Calculated properties

Formula; Case; Method; Remark; Infrared intensity (per cell, field normal to the surface) [km/mol]
α-cristobalite SiO2(101) surface with 4.9 single silanol groups per nm²; band of the umbrella of CH3 bonded to Si (2 modes per cell) at the reacting site after the step O-H* + SiMe3(NEt2) → O-SiMe2(NEt2)* + CH4, 1.6 nm² surface cell; rev-vdW-DF2; "not checked against measurements; the product may have lower forms"; 30